Calculations on an O atom (bonded to 3 In and 1 Zn at 1.88 to 2.36 Å) in a-In-Zn-O (cation ratio In:Zn = 1:3) (pristine structure from quench run 6) with r²SCAN with semicore states (remark: such values missed their lab check; a learned potential made the glass) yield a quadrupole coupling C_Q of ¹⁷O of 3.01 MHz.
With harmonic transition-state theory on rev-vdW-DF2, we obtain for the surface reaction CHCHCCHCHC_ads → CHCCHCHC_ads + CH_ads over Pt(111) (remark: this method missed its lab check on barriers) a log10 of the forward rate constant in s⁻¹ (200 °C) of 2.7, a log10 of the forward rate constant in s⁻¹ (300 °C) of 4.5, a log10 of the forward rate constant in s⁻¹ (400 °C) of 5.8 and a log10 of the backward rate constant in s⁻¹ (300 °C, per site at unit coverages) of 1.9.
With rev-vdW-DF2, we obtain for the reaction Ni(CH2CHCH2)(Cp)* → Ni(cyclo[CCHCHCHCH])(CH2CHCH2)* + H* on Al-terminated NiAl(100) a C-H distance in the transition state (breaking bond) of 1.54 Å, a magnitude of the transition state's imaginary frequency (rigid slab) of 1292 cm-1, a net Bader charge on the adsorbate in the transition state of -3.60 e and a zero-point correction to the forward barrier of -0.15 eV.
Calculations on Mn on In's site in zinc-blende InP (F-43m) (in its lowest form at each charge) with DD-r²SCAN yield a lowest principal value of the elastic dipole (positive if it expands the crystal) (charge 0) of -6.3 eV, a middle principal value of the elastic dipole (positive if it expands the crystal) (charge 0) of -2.3 eV and a highest principal value of the elastic dipole (positive if it expands the crystal) (charge 0) of -2.3 eV.
With harmonic transition-state theory on rev-vdW-DF2, we obtain for the surface reaction Ni(cyclo[CCHCHCHCH])(CH2CHCH2)(ads) → Ni(CH2CHCH2)(ads) + cyclo[CCHCHCHCH](ads) on Ni2Al3(10-11) (Al termination) (remark: this method missed its lab check on barriers) a log10 of the backward rate constant in s⁻¹ (300 °C, per site at unit coverages) of 7.0.
With DFT-HSE06, we obtain for C_Si near the interface of 4H-SiC(11-20) capped with nitrided SiO2 (depth 2.3 Å in 4H-SiC, interface 1) (remark: one site in one model; one charge is only metastable; this method missed its lab check) a transition level above valence band of 4H-SiC (+1/0) of -0.30 eV, a transition level above valence band of 4H-SiC (0/-1) of 3.45 eV, a transition level above valence band of 4H-SiC (0/-2) of 3.40 eV and a transition level above valence band of 4H-SiC (-1/-2) of 3.36 eV.
Calculations on the reaction O-H* + HfCp(NMe2)3 → O-Hf(C5H5)(NMe2)2* + HNMe2 (first ligand exchange) on hydroxylated hexagonal La2O3(0001), with 10.0 OH per nm² (1.20 nm² cell) with transition-state theory on r²SCAN+rVV10 (remark: this method missed its lab check on barriers) yield a log10 of the rate constant of crossing the barrier in s⁻¹ (from the adsorbed state, 100 °C) of 10.4, a log10 of the rate constant of crossing the barrier in s⁻¹ (from the adsorbed state, 200 °C) of 11.0, a log10 of the rate constant of crossing the barrier in s⁻¹ (from the adsorbed state, 300 °C) of 11.4 and a log10 of the rate constant of crossing the barrier in s⁻¹ (from the adsorbed state, 400 °C) of 11.7.
With TASK, we obtain for an O vacancy with added N near the interface of amorphous HfO2 on amorphous SiO2 (0.3 Å into the amorphous HfO2 from interface 1) (remark: one site in one model; a metastable level in HSE06; the glass itself may hold the carrier; the same calculation in HSE06 missed its lab check) a transition level above valence band of amorphous HfO2 (+1/0) of 0.89 eV and a transition level above valence band of amorphous HfO2 (0/-1) of 0.88 eV.
Calculations on the gas-phase HfH3Cl···BH3 adduct formed prior to ligand exchange to HfH4 and BH2Cl (singlet state) with ωB97X-D3(BJ) yield a B-Cl distance (bond that the reaction forms) of 4.00 Å and a B-Cl Mayer bond order (bond that the reaction forms) of 0.00.
Calculations on a substitutional Pd impurity at the Dy site in cubic dysprosium oxide (No. 206) (8a site, CN = 6 (O), d_avg = 2.28 Å) with r²SCAN with HSE06 band edges (remark: a further charge may be stable) yield a highest stable charge of 1 e and a lowest stable charge of -3 e.
With PBEsol on r²SCAN geometries, we obtain for Ti dissolved in hexagonal hafnium (No. 194) (remark: the same calculation in r2SCAN missed its lab check on differences between solutes) an equilibrium activation energy of diffusion by vacancies, from its most stable site of 3.33 eV.
With ωB97M-V/C-PCM//B3LYP-D4, we obtain for the reaction in water of the HF2⁻ anion with the silicon nitride model compound Si(NH2)2(OH)-NHSiH3 to break the Si–N bond (4 extra explicit H2O, [etchant] = 1 M, associative pathway) (remark: this method missed its lab check) a Gibbs energy of the reactant complex relative to the separated reactants (25 °C) of 18.8 kJ/mol, a Gibbs energy of the first transition state relative to the separated reactants (Si-F forms, 25 °C) of 43.6 kJ/mol, a Gibbs energy of the first intermediate relative to the separated reactants (adduct, 25 °C) of -22.8 kJ/mol, a Gibbs energy of the second transition state relative to the separated reactants (H transfer, 25 °C) of 49.5 kJ/mol, a Gibbs energy of the second intermediate relative to the separated reactants (adduct, 25 °C) of 43.8 kJ/mol and a Gibbs energy of the third intermediate relative to the separated reactants (adduct, 25 °C) of 13.3 kJ/mol.
With r²SCAN+rVV10//rev-vdW-DF2, we obtain for the surface reaction cyclo[CCHCHCHCH]* -> cyclo[CCCHCHCH]* + H* on the (131) face of C54 TiSi2, Si/Ti-terminated, in the a < b < c setting (remark: the same calculation in rev-vdW-DF2 missed its lab check) an activation barrier from the adsorbed reactant of 0.94 eV.
With ωB97M-V/SMD//B3LYP-D4, we obtain for the aqueous cleavage of the Si-O bond of Si(OSiH3)3-OH (a cluster model of SiO2) by water (helped by HF) (3 further explicit waters, etchant at 1 mol/L, associative path) (remark: this method missed its lab check) a gas-phase electronic part of the Gibbs energy barrier at 25 °C of 36.8 kJ/mol, a continuum solvation part of the Gibbs energy barrier at 25 °C of -18.3 kJ/mol, a zero-point part of the Gibbs energy barrier at 25 °C of 1.5 kJ/mol, a thermal enthalpy part of the Gibbs energy barrier at 25 °C of -5.0 kJ/mol and an entropic (-TΔS) part of the Gibbs energy barrier at 25 °C of 69.0 kJ/mol.
With HSE06 ΔSCF on r²SCAN geometries, we obtain for a Ga atom (neighbours O at 1.82, 1.83, 1.84 and 1.98 Å; nearest metal Ga at 2.78 Å; 1.79 Å from the defect) at an O vacancy (charge +2; the missing O was bonded to 1 In and 2 Ga; nearest metals Ga at 1.8 Å, In at 2.4 Å, Ga at 2.7 Å, Ga at 3.2 Å and In at 3.6 Å) in amorphous In-Ga-Zn oxide (In:Ga:Zn = 1:1:2) (remark: not checked against measurements; a learned potential made the glass; without the cell's charged background, about 0.2 eV higher per unit of positive charge) a core-level Ga 2p binding-energy shift (relative to its element's mean in the defect-free film) of 0.69 eV.
Calculations on the SnSSe/SnS2 heterobilayer, SnSSe top layer (S-Sn-Se from below) offset by 1/6 of the cell's long diagonal from AbC CaB stacking (lateral sites named A, B, C from below, anions in upper case, cations in lower case, layers strained to a common in-plane lattice, AbC AbC at 1/3) with r²SCAN+rVV10 (remark: not checked against measurements) yield an energy relative to AbC AbC stacking of 51.55 meV per unit cell, an interlayer spacing between the facing atomic planes of 3.470 Å and an electrostatic potential step (vacuum above minus below) of 300.5 mV.